Calculated properties

When rearranged F-containing amorphous HfO$_{2}$ after replacement of 5.0 O/nm² with 2 F each (1.20 nm² cell) is calculated with r2SCAN+rVV10 (remark: a rebuilt layer, which a real surface needn't reach; from a provisional projection; one patch of a glass that a learned potential made), the mean F-Hf ICOHP for added fluorine bonded to 2 Hf is -4.09 eV and the mean F-Hf bond order (ICOBI) for added F bonded to 2 Hf is 0.41.